DFT (r2SCAN) run on YPt3Cu6Au3 (Imm2) finished: atomic volume = 14.9 A^3/atom
r2SCAN+U+rVV10 run on Co(PO₂Cl₂)Cl·H₂O (P2₁/c) finished: atomic volume = 14.8 A^3/atom
r2SCAN+U run on Zn₂Ni₁₁O₁₃ (Immm) finished: atomic volume = 9.2 A^3/atom
r2SCAN+U run on MgAs₂O₄ (P4₂/mbc) finished: atomic volume = 14.0 A^3/atom
DFT (r2SCAN) run on ZnBe₃O₄ (P4̄3m) finished: atomic volume = 8.0 A^3/atom
DFT (r2SCAN) run on SrLaHf₂N₄ (R3̄m) finished: atomic volume = 14.3 A^3/atom
DFT (r2SCAN) run on Na₅YSb₄Te₁₀ (I4₁/a) finished: atomic volume = 31.6 A^3/atom
DFT (r2SCAN) run on URh₆Sn (P4/mmm) finished: atomic volume = 15.5 A^3/atom